* InGaZnO4 (amorphous), O atom (bonded to 4 In; 3.27 Å from the defect) at an O vacancy holding one H (charge +1; as H on metal; the missing O was bonded to 1 In, 1 Ga and 2 Zn; nearest metals Ga at 1.9 Å, In at 2.3 Å, Zn at 2.6 Å, Zn at 3.1 Å and In at 3.6 Å): r2SCAN (remark: not checked against measurements; a learned potential made the glass; includes a lasting rearrangement of the glass; without the cell's charged background, about 0.2 eV higher per unit of positive charge; with the core hole its sign may differ) initial-state O 1s binding-energy shift (relative to its element's mean in the defect-free film) 0.45 eV, initial-state O 1s binding-energy shift (relative to the same atom without the defect) 0.04 eV
* amorphous indium gallium zinc oxide with an atomic ratio of In:Ga:Zn = 2:1:1, O atom (of a hydroxyl; neighbours In at 2.27 Å (which has 6 O), In at 2.27 Å (5 O), In at 2.40 Å (5 O); H at 0.987 Å; 0.99 Å from the defect) at an O vacancy holding two H (charge +2; as one H on metal and a hydroxyl; the missing O was bonded to 3 In; nearest metals In at 1.9 Å, In at 2.1 Å, In at 2.3 Å, In at 3.1 Å and Ga at 3.3 Å): r2SCAN (remark: not checked against measurements; a learned potential made the glass; without the cell's charged background, about 0.2 eV higher per unit of positive charge; with the core hole its sign may differ) initial-state O 1s binding-energy shift (relative to its element's mean in the defect-free film) 1.03 eV, initial-state O 1s binding-energy shift (relative to the same atom without the defect) 1.27 eV
* amorphous indium gallium zinc oxide with an atomic ratio of In:Ga:Zn = 5:1:3, O atom (bonded to 1 In and 3 Zn; 2.61 Å from the defect) at an O vacancy holding two H (charge 0; as two H on metals; the missing O was bonded to 3 In and 1 Zn; nearest metals In at 2.0 Å, In at 2.5 Å, Zn at 2.5 Å, In at 2.7 Å and In at 2.8 Å): r2SCAN (remark: not checked against measurements; a learned potential made the glass; includes a lasting rearrangement of the glass; with the core hole its sign may differ) initial-state O 1s binding-energy shift (relative to its element's mean in the defect-free film) 0.04 eV, initial-state O 1s binding-energy shift (relative to the same atom without the defect) 0.14 eV
* amorphous In-Ga-Zn oxide (In:Ga:Zn = 10:1:1), O atom (bonded to 2 In and 1 Ga; 3.21 Å from the defect) at an O vacancy (charge 0; the missing O was bonded to 3 In; nearest metals In at 2.0 Å, In at 2.1 Å, In at 2.3 Å, In at 2.9 Å and Zn at 3.2 Å): r2SCAN (remark: not checked against measurements; a learned potential made the glass; it may ionize in a larger cell; with the core hole its sign may differ) initial-state O 1s binding-energy shift (relative to its element's mean in the defect-free film) 0.45 eV, initial-state O 1s binding-energy shift (relative to the same atom without the defect) 0.20 eV
* amorphous indium gallium zinc oxide with an atomic ratio of In:Ga:Zn = 1:3:2, O atom (bonded to 1 In, 1 Ga and 1 Zn; 3.91 Å from the defect) at an O vacancy holding two H (charge 0; as two H on metals; the missing O was bonded to 1 In, 1 Ga and 2 Zn; nearest metals Zn at 1.7 Å, Ga at 1.9 Å, Zn at 2.3 Å, In at 2.4 Å and Zn at 3.5 Å): r2SCAN (remark: not checked against measurements; a learned potential made the glass; with the core hole its sign may differ) initial-state O 1s binding-energy shift (relative to its element's mean in the defect-free film) 0.22 eV, initial-state O 1s binding-energy shift (relative to the same atom without the defect) -0.03 eV
* amorphous In-Ga-Zn oxide (In:Ga:Zn = 1:2:1), O atom (neighbours Ga at 1.91 Å (which has 5 O), Ga at 1.94 Å (4 O), Zn at 2.04 Å (4 O), In at 2.14 Å (6 O)), defect-free, quenched sample 4: r2SCAN (remark: not checked against measurements; a learned potential made the glass) initial-state O 1s binding-energy shift (relative to its element's mean in the defect-free film) 0.71 eV
* amorphous indium gallium zinc oxide with an atomic ratio of In:Ga:Zn = 3:1:2, O atom (bonded to 2 In and 1 Ga; 3.54 Å from the defect) at interstitial H (charge -1; as a hydroxyl; nearest metals Zn at 2.3 Å, Ga at 2.4 Å, Zn at 2.7 Å, In at 2.8 Å and Ga at 2.8 Å): r2SCAN (remark: not checked against measurements; a learned potential made the glass; it may ionize in a larger cell; metals trap two of the electrons, and in HSE06 such forms are almost never as stable as charge +1; includes a lasting rearrangement of the glass; without the cell's charged background, about 0.2 eV higher per unit of positive charge; with the core hole its sign may differ) initial-state O 1s binding-energy shift (relative to its element's mean in the defect-free film) 0.64 eV, initial-state O 1s binding-energy shift (relative to the same atom without the defect) 0.13 eV
* amorphous In-Ga-Zn oxide (In:Ga:Zn = 5:1:6), O atom (of a hydroxyl; neighbours Ga at 2.05 Å (which has 5 O), Zn at 2.12 Å (5 O), In at 2.22 Å (5 O); H at 0.984 Å; 0.98 Å from the defect) at interstitial H (charge +1; as a hydroxyl; nearest metals Zn at 2.6 Å, Ga at 2.7 Å, Zn at 2.8 Å, Zn at 2.8 Å and In at 2.9 Å): r2SCAN (remark: not checked against measurements; a learned potential made the glass; without the cell's charged background, about 0.2 eV higher per unit of positive charge; with the core hole its sign may differ) initial-state O 1s binding-energy shift (relative to its element's mean in the defect-free film) 1.29 eV, initial-state O 1s binding-energy shift (relative to the same atom without the defect) 1.63 eV
* amorphous Ga2O3, O atom (bonded to 3 Ga; 3.53 Å from the defect) at an O vacancy (charge 0; the missing O was bonded to 3 Ga; nearest metals Ga at 1.5 Å, Ga at 1.6 Å, Ga at 2.5 Å, Ga at 3.3 Å and Ga at 3.3 Å): r2SCAN (remark: not checked against measurements; a learned potential made the glass; with the core hole its sign may differ) initial-state O 1s binding-energy shift (relative to its element's mean in the defect-free film) -0.33 eV, initial-state O 1s binding-energy shift (relative to the same atom without the defect) -0.01 eV
* amorphous In2O3, O atom (bonded to 3 In; 3.82 Å from the defect) at an O vacancy holding one H (charge +1; as H on metal; the missing O was bonded to 3 In; nearest metals In at 1.9 Å, In at 2.3 Å, In at 2.4 Å, In at 3.4 Å and In at 4.0 Å): r2SCAN (remark: not checked against measurements; a learned potential made the glass; without the cell's charged background, about 0.2 eV higher per unit of positive charge; with the core hole its sign may differ) initial-state O 1s binding-energy shift (relative to its element's mean in the defect-free film) 0.10 eV, initial-state O 1s binding-energy shift (relative to the same atom without the defect) 0.19 eV
* amorphous InZnO_x (In/Zn = 1/2), O atom (bonded to 2 In and 2 Zn; 3.07 Å from the defect) (the higher in shift of 2 such) at interstitial H (charge -1; as a hydroxyl; nearest metals Zn at 2.4 Å, In at 2.4 Å, In at 2.8 Å, Zn at 3.0 Å and In at 3.0 Å): r2SCAN (remark: not checked against measurements; a learned potential made the glass; it may ionize in a larger cell; metals trap two of the electrons, and in HSE06 such forms are almost never as stable as charge +1; without the cell's charged background, about 0.2 eV higher per unit of positive charge; with the core hole its sign may differ) initial-state O 1s binding-energy shift (relative to its element's mean in the defect-free film) 0.28 eV, initial-state O 1s binding-energy shift (relative to the same atom without the defect) -0.07 eV
* amorphous indium gallium zinc oxide with an atomic ratio of In:Ga:Zn = 3:1:1, O atom (bonded to 3 In; 3.45 Å from the defect) at an O vacancy (charge +2; the missing O was bonded to 3 In and 1 Ga; nearest metals Ga at 2.1 Å, In at 2.5 Å, In at 2.5 Å, In at 2.7 Å and In at 3.3 Å): r2SCAN (remark: not checked against measurements; a learned potential made the glass; without the cell's charged background, about 0.2 eV higher per unit of positive charge; with the core hole its sign may differ) initial-state O 1s binding-energy shift (relative to its element's mean in the defect-free film) -0.33 eV, initial-state O 1s binding-energy shift (relative to the same atom without the defect) 0.11 eV
* amorphous indium gallium zinc oxide with an atomic ratio of In:Ga:Zn = 1:3:6, O atom (bonded to 1 Ga and 2 Zn; to 1 Ga and 3 Zn without the defect; 2.36 Å from the defect) at an O vacancy holding one H (charge -1; as H on metal; the missing O was bonded to 1 Ga and 3 Zn; nearest metals Ga at 1.7 Å, Zn at 2.0 Å, Zn at 2.7 Å, Zn at 3.1 Å and Zn at 3.2 Å): r2SCAN (remark: not checked against measurements; a learned potential made the glass; it may ionize in a larger cell; metals trap two of the electrons, and in HSE06 such forms are almost never as stable as charge +1; without the cell's charged background, about 0.2 eV higher per unit of positive charge; with the core hole its sign may differ) initial-state O 1s binding-energy shift (relative to its element's mean in the defect-free film) -0.49 eV, initial-state O 1s binding-energy shift (relative to the same atom without the defect) -0.33 eV